First-principles data

Q: What does DFT (PBEsol) give for Mn_Au at the 1/2⟨110⟩ edge dislocation in cubic Au (gold) in Fm-3m, #225 (Burgers vector 1/2⟨110⟩, line along ⟨112⟩, glide plane (111), one defect per 10.0 Å of line)?
A: The nearest-neighbor distance of Mn at the dislocation core is 2.78 Å, the Löwdin charge on Mn at the dislocation core is 0.51 e, the m_Hirshfeld(Mn) at the dislocation core is 3.96 μB, the separation between the most favourable binding site and the centre of the dislocation core is 6.4 Å and the excess Voronoi volume of its most stable site in the clean dislocation core is -0.7 %.

Task: estimate the DFT (r2SCAN) result for an interstitial Mn atom in organosilicate glass (SiCOH) with 25% CH2 bridges (charge 0, mean over cells' lowest sites) (remark: this method missed its lab check; the glass is a bond-switching model).
Answer: distance from Mn to its nearest neighbor 1.68 Å

Q: What does DFT (r2SCAN) give for an extra Mn atom in organosilicate glass (SiCOH) with one methyl group to each Si (charge +2, mean over cells' lowest sites) (remark: this method missed its lab check; the glass is a bond-switching model)?
A: The distance from Mn to its nearest neighbor is 2.12 Å.